Simulation summary

Compound, Symmetry, System, Functional, Remark, Result
tetragonal YHfGe (yttrium hafnium germanide), P4/nmm, "neutral yttrium vacancy, 24-atom cell, chemical potentials of the pure elements", PET-OMat-S (machine-learned potential), -, formation energy E_f 3.2 eV
orthorhombic Sr2Pd4GeAs3, C222, "sodium atom occupying a strontium lattice site, 1 in every 6 substituted", DFT (PBEsol), -, electronic density of states near the Fermi level (within about 0.4 eV) 0.515 states/eV per atom
C14 Laves phase Na2Ba, P63/mmc, "W substituting for Na (site 1 of 2), 1 in 24", optB88-vdW, -, electronic density of states near the Fermi level (within about 0.4 eV) 0.895 states/eV per atom
delafossite YCuO2, R-3m, "(10-10) surface, 7.1 Å film", DFT (r2SCAN), doubtful: it includes the strain energy of another functional's geometry, surface energy 2.2 J m⁻²
β-MoGe2, I4/mmm, "Lu substituting for Mo, 1 in 9", hybrid DFT (HSE06), doubtful: it includes the strain energy of another functional's geometry, ΔE_sub 0.9 eV
tetragonal FeCo5Ni2 intermetallic, I4/mmm, "(100) slab, d_slab = 8.7 Å", WC, -, work function 4.3 eV
HgGa2Se2 (mercury gallium selenide), -, "slab cut parallel to the (010) plane, t_film ≈ 9 Å, surface ∥ parent {11-20}_hex, S replacing the outermost Se", hybrid DFT (HSE06), -, electron affinity 3.9 eV
trigonal RbPbTlBr6 (rubidium lead thallium bromide), P312, -, DFT (r2SCAN), -, formation enthalpy -1.2 eV atom⁻¹
monoclinic Ni7Zn3 intermetallic, C2/m, "(010) slab, d_slab = 3.6 Å", HISS, doubtful: it includes the strain energy of another functional's geometry, surface energy 1.2 J m⁻²
GaSiO3, P-31m, -, MACE-MPA-0+D3(BJ) (machine-learned potential), without LO-TO splitting, highest Γ-point phonon frequency 774 cm⁻¹
zinc-blende GaSb, -, "manganese atom occupying a gallium lattice site, 1 in every 16 substituted", hybrid DFT (HSE06), doubtful, net magnetic moment of the simulation cell (spin only) 4 Bohr magnetons
monoclinic MgIr2Sn2 intermetallic, P2/c, "aluminum atom occupying a tin lattice site (4-fold site), 1 in every 12 substituted", DFT (r2SCAN), -, a-axis length 4.301 Å; unit cell dimension b 9.803 Å; c lattice constant 6.159 Å; mean dopant–neighbour distance over the 4 closest atoms 2.617 Å; lattice volume change on a per-atom basis -1.217 %